NO/Ir(111) precovered with hfac at a density of 1.9 nm⁻² (1.61 nm² cell, hfac: hexafluoroacetylacetonate) was studied in rev-vdW-DF2, where its minimum adsorbate–surface N–Ir distance equals 2.07 Å and its N–O bond length in the adsorbate equals 1.21 Å.